{"formula": "NiFeF5", "sg": "C2/m", "xc": "r²SCAN", "calculated band gap [eV]": 1.7}